We ran r2SCAN meta-GGA on interstitial B in Ti2NbGe2 (space group P4/mbm) and found that its binding energy Eb of one inserted B atom is 0.17 eV, its V(host + one B atom) − V(host) is 7.5 Å3 and its ΔM_tot of the cell on adding one B atom is 0.00 μ_B.
When interstitial boron in orthorhombic IrTiO4 (space group Cmmm) is calculated with r2SCAN meta-GGA, the binding energy Eb of one inserted B atom is 2.59 eV, the V(host + one B atom) − V(host) is 8.6 Å3 and the ΔM_tot of the cell on adding one B atom is 2.47 μ_B.